First-principles data

1. BaMo3B3(111) surface (Pm-3n): r2SCAN surface formation energy 1.19 J/m^2
2. Pt3Ge(101) surface (I4/mcm): RPBE RPBE-calculated hydrogen adsorption energy ΔE_H* -0.41 eV, RPBE-calculated sulfur adsorption energy ΔE_S* -1.05 eV, hydrogen adsorption energy minus sulfur adsorption energy calculated with the RPBE functional 0.64 eV
3. carbon in Al13Ga23N36: VASP (PBE+U) defect level position above E_v 1.157 eV, capture barrier for holes 0.343 eV, DLTS signal peak temperature T_p 558 K
4. Y2MgTe4 (R-3m): r2SCAN+rVV10 formation energy -1.42 eV/atom